Computed values

At the DFT-r2SCAN level, FeAsTe in P2$_1$/c, monoclinic shows a per-axis u$_{rms}$ of Fe at T = 0 K of 3.6 pm, a per-axis u$_{rms}$ of Fe at T = 300 K of 5.6 pm, a per-axis u$_{rms}$ of As at T = 0 K of 3.6 pm, a per-axis u$_{rms}$ of As at T = 300 K of 6.2 pm, a per-axis u$_{rms}$ of Te at T = 0 K of 3.1 pm and a per-axis u$_{rms}$ of Te at T = 300 K of 6.0 pm. At the HSE06 + spin-orbit coupling level, n-type carriers in HgCd$_2$S$_3$ in Cc, monoclinic shows a thermopower at 600 K for a doping level of 1e+18 cm⁻³ of -335 μV/K, a thermopower at 600 K for a doping level of 1e+19 cm⁻³ of -156 μV/K and a thermopower at 600 K for a doping level of 1e+20 cm⁻³ of -49 μV/K. At the DFT-r2SCAN level, NdAg2In in Fm-3m shows a Tc for a Coulomb pseudopotential of 0.10 with 4f moments neglected of 0.48 K and a Tc for a Coulomb pseudopotential of 0.16 with 4f moments neglected of 0.10 K. According to r2SCAN+U, MnO$_2$ in P4$_2$/m, tetragonal (temperature: 600 K) has a κ$_L$ ∥ a (within one 100 nm grain) of 4.5 W/(m K), a grain-interior phonon thermal conductivity parallel to b at 100 nm grain size of 4.5 W/(m K) and a single-grain lattice thermal conductivity κ$_l$ (c axis, 100 nm grain) of 26 W/(m K). According to DFT-r2SCAN, Ba3(PO4)2 in R-3m has a Fröhlich coupling constant α for electrons of 4.87, a polaron binding energy E$_{pol}$ (electron) of 216 meV, an e⁻ polaron eff. mass of 3.9 mₑ, an α$_h$ of 7.70 and a mean LO phonon frequency ω$_{LO}$ of 41 meV. According to DFT-r2SCAN, Na$_2$Ca$_3$Ta$_2$O$_9$ in R32, rhombohedral has an ordinary refractive index of 1.808 and a refractive index for polarisation parallel to the c-axis of 1.871. According to DFT-r2SCAN, CdThMo$_3$O$_{12}$ in P6$_3$/m, hexagonal has a lattice vibrational free energy at 50 K of 68 meV per atom, a lattice vibrational free energy at 100 K of 65 meV per atom, a lattice vibrational free energy at 200 K of 53 meV per atom, a lattice vibrational free energy at 298 K of 33 meV per atom, a lattice vibrational free energy at 600 K of -65 meV per atom and a lattice vibrational free energy at 1000 K of -248 meV per atom. At the DFT-r2SCAN level, PrPdIn in P-62m, hexagonal shows a Tc for a Coulomb pseudopotential of 0.10 with 4f moments neglected of 9.5 K and a Tc for a Coulomb pseudopotential of 0.16 with 4f moments neglected of 6.8 K.